Simulation summary

bare Ru(0001), band of the symmetric Ru-C stretch of CH3 bonded to three Ru (2 modes per cell) at the reacting site before the step AlMe2* → AlMe* + Me* (earlier: AlMe3 monomer dissociates at its bond to Me), 1.0 nm² cell by rev-vdW-DF2 (remark: such values missed their lab check in r2SCAN+rVV10; one Me had left the Al atom beforehand, which the equation doesn't show; other bonds also changed, which the equation doesn't show) → harmonic wavenumber (intensity-weighted mean) 374 cm-1
zinc-blende GaAs, defect pair of an As-on-Ga antisite defect and a substitutional B impurity at the Ga site, charge +1, Cs symmetry, local vibrational mode: the 2nd highest of 3 by PBEsol at r²SCAN's lattice → harmonic wavenumber (64-site cell, one k-point) 492 cm-1
pristine Rh(111), band of the antisymmetric deformation of CH3 bonded to O (2 modes per cell) at the reacting site before the step OMe* → O* + CH3* (earlier: OMe is adsorbed alone), 1.0 nm² cell by GGA-PBEsol (remark: such values missed their lab check in r2SCAN+rVV10) → harmonic wavenumber (intensity-weighted mean) 1399 cm-1
a-SiO₂ (4.1 OH/nm²), band of the bend of OH bonded to Si (mixed with the Si-O stretch of OH bonded to Si; 2 modes per cell) at the reacting site after the step O-H* + O-HfI3* → (O)2HfI2* + HI (earlier: HfI4 binds at O-H and loses I as HI), 1.5 nm² cell by rev-vdW-DF2 (remark: such values missed their lab check in r2SCAN+rVV10; one small patch, and a learned potential made the glass; the product may have lower forms; less sure, as it couples to atoms that were held) → harmonic wavenumber (intensity-weighted mean) 873 cm-1